Q: What does DD-PBE0 give for an intact N$_2$ molecule in the interstitial space of amorphous In–Ga–Zn oxide (In/Ga/Zn = 2/3/1) (remark: a learned potential made the glass; not checked against measurements; a lower hop is often missed; one hop doesn't show how mobile it is)?
A: The site-to-site standard deviation of the lowest activation energy for a single N$_2$ hop (sites beside voids, charge 0) is 0.73 eV.